First-principles data

At the PBEsol level, the (100) surface of Pt4Cu5 [I4/mmm] (11.8 Å film) shows a work function of 4.9 eV. At the r2SCAN level, the (110) surface plane of tetragonal Sr4Mg3Ag [No. 123] (5.7 Å thin film) shows a work function of 2.6 eV. According to r2SCAN, the (001) surface plane of monoclinic Sr5Ga2 [No. 15] (4.0 Å thin film) has a work function of 2.5 eV. According to HSE06, the (010) surface plane of monoclinic Hf5Zr2N2 [No. 12] (4.4 Å thin film) has a work function of 3.4 eV. According to r2SCAN+rVV10, the (010) surface of CrRh5 [Cmmm] (11.2 Å film) has a work function of 5.0 eV. At the PBEsol level, a (100) film of NiS2 (about 9 Å thick, with Se for the outermost S) shows a work function of 4.9 eV. According to r2SCAN+SOC, the (11-20) surface plane of trigonal TaNb2VC2 [No. 156] (6.1 Å thin film) has a work function of 3.4 eV. According to r2SCAN+SOC, the (001) surface of Au4Si [C2221] (7.8 Å film) (remark: doubtful) has a work function of 5.0 eV. At the PBEsol level, the (11-20) surface plane of rhombohedral KRhSe2 [No. 166] (5.8 Å thin film) shows a work function of 3.6 eV. At the PBEsol level, the (110) surface plane of orthorhombic Mg2LaPd [No. 63] (11.9 Å thin film) shows a work function of 3.6 eV. According to WC, a (110) film of SnAs (about 12 Å thick, with Si for the outermost Sn) has a work function of 4.8 eV. According to PBEsol, the (001) surface plane of orthorhombic ScPtIn2 [No. 63] (11.4 Å thin film) has a work function of 4.0 eV. At the r2SCAN level, the (110) surface of Ca2YZn3 [P4/mmm] (10.1 Å film) shows a work function of 3.3 eV. At the r2SCAN level, the (110) surface plane of tetragonal FePd2Zn [No. 123] (3.9 Å thin film) shows a work function of 4.6 eV. At the LDA level, the (100) surface of BaAu2GaGe [P4/nmm] (9.2 Å film) shows a work function of 3.9 eV. According to PBEsol, the (10-11) surface of Nb7Rh6 [R-3m] (13.3 Å film) has a work function of 4.3 eV.